DFT results

An O atom (neighbours Ga at 1.99 Å (which has 6 O), In at 2.22 Å (4 O), In at 2.23 Å (6 O), In at 2.36 Å (4 O); 2.64 Å from the defect) at interstitial H (charge -1; as H on metal; nearest metals In at 1.8 Å, In at 2.0 Å, Ga at 2.4 Å, Ga at 3.3 Å and Ga at 3.6 Å) in amorphous In-Ga oxide (In:Ga = 2:1) was studied in r2SCAN (remark: not checked against measurements; a learned potential made the glass; usually not the lowest form at this charge; without the cell's charged background, about 0.2 eV higher per unit of positive charge; with the core hole its sign may differ), where its O 1s binding energy shift without final-state effects, relative to the O average in the defect-free film equals -0.69 eV and its initial-state ΔBE(O 1s) vs. the same atom without the defect equals -0.84 eV.